Calculated properties

Compound & Symmetry & Theory & Vibrational Helmholtz free energy at 50 K [meV per atom] & Vibrational Helmholtz free energy at 100 K [meV per atom] & Vibrational Helmholtz free energy at 200 K [meV per atom] & Vibrational Helmholtz free energy at 298 K [meV per atom] & Vibrational Helmholtz free energy at 600 K [meV per atom] & Vibrational Helmholtz free energy at 1000 K [meV per atom] \\
\hline
Ge$_3$Sb$_2$O$_9$ & P6$_3$/m, no. 176 & r²SCAN+rVV10 & 70 & 67 & 55 & 36 & -58 & -238 \\
AlZnPS & R3m, no. 160 & r2SCAN & 48 & 46 & 34 & 12 & -93 & -291 \\
EuHfS3 & Pnma & r2SCAN & 32 & 28 & 8 & -22 & -158 & -397 \\
C$_{18}$H$_{20}$CoN$_4$O$_6$ & P$\bar{1}$, no. 2 & r²SCAN+rVV10 & 209 & 208 & 203 & 195 & 151 & 55 \\
BaMg5Bi4 & P-3m1 & r²SCAN+rVV10 & 23 & 16 & -11 & -49 & -210 & -483 \\
BaCF & C2/m, no. 12 & r2SCAN & 49 & 45 & 27 & -1 & -128 & -353 \\
La2CuSnO6 & P21/m & r2SCAN & 55 & 53 & 42 & 22 & -77 & -265 \\
MnPr$_2$BaS$_5$ & I4/mcm, no. 140 & r2SCAN & 30 & 26 & 5 & -26 & -165 & -409 \\
Cu2InGaTe4 & I-42m & r²SCAN+rVV10 & 22 & 16 & -10 & -48 & -207 & -478 \\
SnScCuS$_4$ & Imma, no. 74 & r2SCAN & 38 & 35 & 19 & -6 & -127 & -346 \\
CuSr$_2$Te$_2$F$_2$ & P$\bar{4}$m2, no. 115 & r2SCAN & 27 & 22 & 0.0 & -34 & -179 & -432 \\
Al2Se2S & Imm2 & r²SCAN+rVV10 & 44 & 40 & 25 & 0.0 & -117 & -330 \\
Co$_{21}$Mo$_2$B$_6$ & Fm$\bar{3}$m, no. 225 & r2SCAN & 54 & 52 & 43 & 24 & -71 & -254 \\
FePO$_4$·H$_2$O & C2/c, no. 15 & r²SCAN+U & 138 & 137 & 131 & 120 & 60 & -65 \\
Ca2Sb2O7 & Imma & r2SCAN & 68 & 67 & 58 & 42 & -43 & -210 \\
Lu$_4$Ca$_3$O$_9$ & R3, no. 146 & r2SCAN & 54 & 52 & 41 & 21 & -79 & -268 \\
UNd$_3$O$_6$Cl$_3$ & P6$_3$/m, no. 176 & r2SCAN & 48 & 46 & 31 & 8 & -103 & -307 \\
La$_2$CaTe$_4$ & I$\bar{4}$2d, no. 122 & r²SCAN+rVV10 & 18 & 11 & -19 & -59 & -229 & -515 \\
ordered Sr$_{0.5}$Ca$_{0.5}$MoO$_4$ & I$\bar{4}$m2, no. 119 & r2SCAN & 66 & 63 & 51 & 30 & -69 & -256 \\
MgRh2RuO6 & R3 & r2SCAN & 73 & 72 & 65 & 52 & -22 & -176 \\
AuCrS4 & P2/m & r2SCAN & 44 & 42 & 28 & 5 & -105 & -311 \\
spinel In$_5$CuS$_8$ & - & r2SCAN & 35 & 31 & 13 & -16 & -145 & -376 \\
LaCuSb2 & P4/nmm & r²SCAN+rVV10 & 20 & 13 & -14 & -53 & -217 & -495 \\
Sr3CaIrO6 & R-3c & r2SCAN & 53 & 51 & 40 & 20 & -80 & -270 \\